[r²SCAN] amorphous mixed oxide of indium, gallium and zinc in the atomic proportions 5:1:3, O atom (bonded to 4 In; 3.88 Å from the defect) at interstitial H (charge +1; as a hydroxyl; nearest metals In at 2.6 Å, In at 2.6 Å, In at 2.7 Å, In at 2.7 Å and In at 2.8 Å) (remark: such values missed their lab check; a learned potential made the glass; the sign means little, as η is near 1): nuclear quadrupole coupling constant C_Q of ¹⁷O = -0.98 MHz, EFG tensor asymmetry = 0.94